Within r2SCAN, MgGaAlSeS2Te (P1) is found to have a heat of formation of -1.03 eV/atom.